Simulation summary

Task: estimate the ωB97M-V without VV10//ωB97X-D3(BJ) result for gaseous Pd(allyl)(OH) (name: (allyl)(hydroxo)palladium) (remark: not checked against measurements).
Answer: orientationally averaged static electronic polarizability 11.1 Å^3

Q: What does PBEsol with a finer k-mesh on r2SCAN+rVV10 geometries give for the short-circuited W(110)/Pca2_1-Hf0.5Zr0.5O2(001)/W(110) heterostructure (8 cation monolayers of ordered alloy strained -1% biaxially, misfit taken up by straining the bcc W, atomically abrupt interfaces, no domain walls, polarization referred to the cubic fluorite structure) (remark: the same calculation in HSE06 missed its lab check)?
A: The electron barrier height for polarization directed away from the interface is 1.44 eV, the electron barrier Φe at the interface with positive bound polarization charge is 1.63 eV, the Schottky barrier for holes ΦBp (P away from the contact) is 2.62 eV and the p-type Schottky barrier with polarisation pointing towards the interface is 2.43 eV.

Q: What does RPBE//rev-vdW-DF2 give for the reaction SiOCH(CH2N(CH3)2)(CH3)* → dmap* + Si* on Ni/Si-terminated NiSi(111) (dmap: 1-dimethylamino-2-propoxide) (remark: a lower path, on which other bonds change too, may exist; a much lower path may exist)?
A: The activation energy (Ea) relative to the adsorbed reactant state is 1.41 eV.

Task: estimate the scalar-relativistic r2SCAN result for a neutral Ge atom interacting with a neutral Y atom in vacuum (spin-polarized (unrestricted), lowest state found).
Answer: 2M_S at R = 1.4 Å 1, 2M_S at R = 1.5 Å 1, 2M_S at R = 1.6 Å 1, 2M_S at R = 1.8 Å 1, 2M_S at R = 2 Å 1 and 2M_S at R = 2.2 Å 1

Q: What does ωB97X-D3(BJ) give for gaseous SeCl(SMe) (name: chloro(methanethiolato)selenium)?
A: The distance between Se and Cl is 2.178 angstrom, the distance between Se and S is 2.130 angstrom and the Cl–Se–S angle is 102 degrees.

Task: estimate the transition-state theory on ωB97M-V//r2SCAN+rVV10 result for the reaction [C2F3O2]* + HfCl4 → Cl* + [C2F3O2]HfCl3 at a full inhibitor layer of CF3COOH (bound by CF3COOH + NH2* → C2O2F3* + NH3; 3.4 per nm²), less one molecule per cell, on amorphous Si3N4 with 4.3 NH2 and 4.3 NH per nm² (1.16 nm² cell, gas at 10 Pa) (remark: not checked against measurements; its edge-sharing tetrahedra may be unusually reactive; one patch of a glass that a learned potential made; the slab has a lower form; with estimated vibrations).
Answer: log10 of the net turnover frequency in s⁻¹ at 150 °C, neglecting competing reactions -11.6, log10 of the net turnover frequency in s⁻¹ at 250 °C, neglecting competing reactions -9.3 and log10 of the net turnover frequency in s⁻¹ at 350 °C, neglecting competing reactions -8.0

Task: estimate the DFT (PBEsol) result for Ti3B4 in Immm (remark: not checked against measurements).
Answer: ħ²ω_p² (Drude, E ∥ a) 25.8 eV², square of the intraband plasma energy along the b axis 12.0 eV² and cc component of the squared intraband plasma frequency, (ħω_p,cc)² 9.87 eV²

Q: What does scalar-relativistic r2SCAN give for an isolated pair of neutral C and Ar atoms (lowest electronic state found, the interaction energy over the bare nuclei's repulsion) (remark: not checked against measurements)?
A: The screening function at r = 2.4 Å is -7.88e-05.

Task: estimate the r2SCAN meta-GGA result for a vacancy in copper in Fm-3m, no. 225.
Answer: Ω_rel (supercell size: 108 sites) -3.7 Å^3 and vibrational entropy of formation 0.8 k_B

Task: estimate the ωB97M-V//ωB97X-D3(BJ) result for the gas-phase dissociation nPrNH2⁺ → nPr + NH2⁺ (parent molecule: propylamine) (remark: not checked against measurements).
Answer: E_diss at 0 K 6.08 eV

Task: estimate the LAK on r2SCAN geometries result for an In atom (bonded to 5 O; 2.45 Å from the defect) at interstitial H (charge -1; as a hydroxyl; nearest metals In at 2.4 Å, In at 2.5 Å, In at 2.6 Å, Ga at 2.9 Å and In at 2.9 Å) in amorphous In-Ga oxide (In:Ga = 3:1) (remark: such values missed their lab check, which had only other elements; a learned potential made the glass; it may ionize in a larger cell; metals trap two of the electrons, and in HSE06 such forms are almost never as stable as charge +1).
Answer: ¹¹⁵In NMR quadrupolar coupling parameter C_Q -221 MHz

Task: estimate the harmonic transition-state theory on optB88-vdW//rev-vdW-DF2 result for the reaction Ru(acac)3* → Ru(CH3C(O)CHC(CH2)O)(acac)2* + H* on Ru(0001) precovered with 5.0 O per nm² (1.59 nm² cell, acac: acetylacetonate) (remark: the same calculation in rev-vdW-DF2 missed its lab check on clean surfaces' barriers; any barrier to entering the layer is left out; may be too fast, as any rise to the separated fragments isn't counted).
Answer: log10(reaction probability per collision from the gas) at 300 °C, site blocking by the layer ignored 0.0

Task: estimate the r2SCAN meta-GGA result for tetragonal ZrO2:Sc,Ta (P42/nmc, 12.5% Sc and 12.5% Ta relative to all cations) (fully relaxed, single Zr24Sc4Ta4O64 SQS) (remark: the same calculation in r2SCAN+rVV10 missed its lab check; the tetragonal cell is distorted, and is tetragonal only on average).
Answer: mean static k value at fixed strain 51.3, minimum principal value of the static relative permittivity tensor at fixed strain 19.5, median principal value of the static relative permittivity tensor, constant strain 49.3 and largest principal static dielectric constant at fixed strain 85.1

Q: What does harmonic transition-state theory on optB88-vdW//rev-vdW-DF2 give for the Ir(CH2CHCH2)(CO)2* → Ir(CO)2* + CH2CHCH2* step on the Si-terminated IrSi(011) surface, indexed with b < a < c (remark: the same calculation in rev-vdW-DF2 missed its lab check on barriers)?
A: The log10 of the forward rate constant in s⁻¹ at 200 °C is 12.8, the log10 of the forward rate constant in s⁻¹ at 300 °C is 12.8, the log10 of the forward rate constant in s⁻¹ at 400 °C is 12.8 and the common logarithm of the rate constant of the back reaction in s⁻¹ per site, at 300 °C and unit coverages is 6.0.

Task: estimate the optB86b-vdW result for a parallel bilayer of PtS2 on H-MoTe2 sliding from AbA BcA to AbA CaB stacking (sites lettered from the bottom, anions in capitals, strained to a common lattice) (remark: not checked against measurements).
Answer: cell parameter a 3.531 angstrom, change in the electrostatic potential step (top vacuum minus bottom vacuum) 199.8 mV and switchable 2D polarisation (half the magnitude of the change in vertical dipole per unit area) 0.885 pC/m

Task: estimate the ωB97M-V//ωB97X-D3(BJ) result for the gas-phase protolysis NbF5 + N2H4 → Nb(NH2NH)F4 + HF.
Answer: Eckart tunnelling correction κ for the highest-energy TS at 100 °C 1, Eckart tunnelling correction κ for the highest-energy TS at 200 °C 1, Eckart tunnelling correction κ for the highest-energy TS at 300 °C 1 and Eckart tunnelling correction κ for the highest-energy TS at 400 °C 1